Mg2HgZnO4 (space group Amm2) was studied in LDA (remark: doubtful: it includes the strain energy of another functional's geometry), where its energy of formation equals -1.89 eV/atom.
Within PBEsol, InAl4N5 (space group R3m) is found to have an energy of formation of -1.13 eV/atom.
CdGa2Bi2 (space group Cmmm) was studied in r2SCAN, where its energy of formation equals 0.21 eV/atom.
Within optB88-vdW, monoclinic Pt1 Se4 Ta1 (space group #10) is found to have an energy of formation of -0.50 eV/atom.
trigonal In2 O4 Sn1 Zn1 (space group #164) was studied in MACE-MPA-0 (machine-learned potential) (remark: doubtful: it relaxed to a cell whose proportions differ from the given one's by over 8%), where its energy of formation equals -1.21 eV/atom.
Within PBE, hexagonal Ge3 Sb4 (space group #176) (remark: doubtful) is found to have an energy of formation of 0.25 eV/atom.
Within LDA, trigonal Al1 Ga1 N1 Sb1 (space group #156) (remark: doubtful: it includes the strain energy of another functional's geometry) is found to have an energy of formation of -0.40 eV/atom.
orthorhombic Pb2 S6 Sn1 Ti1 (space group #38) was studied in MACE-MPA-0 (machine-learned potential), where its energy of formation equals -0.59 eV/atom.
Within rev-vdW-DF2, PbSnSTe (space group Amm2) is found to have an energy of formation of -0.36 eV/atom.
InGaAs2 (space group P3m1) was studied in r2SCAN+rVV10 (remark: doubtful: it includes the strain energy of another functional's geometry), where its energy of formation equals -0.35 eV/atom.
Within r2SCAN+rVV10, Pt3Ni4Ge3Si (space group P3m1) (remark: doubtful: it includes the strain energy of another functional's geometry) is found to have an energy of formation of -0.32 eV/atom.
Within PBE+U, tetragonal Ag1 Co1 F6 Ni1 (space group #102) is found to have an energy of formation of -2.01 eV/atom.